First-principles data

* the gas-phase reaction Hf(NHMe)4 → Hf(NHMe)3 + NHMe: PBE0-D3(BJ) (remark: not checked against measurements) bond dissociation enthalpy at 298 K 389.7 kJ/mol, reaction entropy at 298 K and 1 bar 176 J/(mol K)
* reaction Al(C2H5)2(dmap)* → Al(C2H5)2* + dmap* on Al-terminated θ-CuAl2(001), dmap: 1-dimethylamino-2-propoxide: rev-vdW-DF2 (remark: this method missed its lab check; the barrier may be too low, as DFT didn't follow the whole path; the barrier may be far too high, as the path may not begin at the reactant's lowest pose; an earlier saddle may be higher) activation barrier from the adsorbed reactant 1.36 eV, energy of the transition state relative to the gas-phase reactant -0.44 eV
* gaseous S(OH)(OiPr), name: hydroxo(isopropoxo)sulfur: ωB97X-D3(BJ) shortest S-O distance (center to ligand) 1.620 Å, longest S-O distance (center to ligand) 1.644 Å, O-S-O angle 103 degrees
* quartz (SiO2) (P3221), pair made of a substitutional N impurity at the O site and a substitutional Ga impurity at the Si site, charge -1, spin 1/2, about C1 symmetry, nucleus: Ga with 3 O at 1.81 Å and 1 N at 1.87 Å, part of the defect, 1.87 Å from the atom with the most spin: HSE06 hybrid DFT (remark: the isotropic part lacks core polarization) isotropic ⁶⁹Ga hyperfine coupling a -127 MHz, axial ⁶⁹Ga hyperfine coupling b (A∥ = a + 2b) 3.94 MHz